| crystal | system | theory | remark | ¹¹⁵In quadrupolar coupling constant C_Q [MHz] | asymmetry parameter of the nuclear quadrupole interaction |
|---|---|---|---|---|---|
| amorphous InGaZnO_x (In/Ga/Zn molar ratio 1/1/2) | In atom (bonded to 6 O; 3.68 Å from the defect) at an O vacancy (charge 0; the missing O was bonded to 1 In, 1 Ga and 2 Zn; nearest metals Ga at 1.6 Å, In at 1.6 Å, Zn at 2.7 Å, Zn at 2.9 Å and Ga at 3.1 Å) | r²SCAN | such values missed their lab check, which had only other elements; a learned potential made the glass | -170 | 0.78 |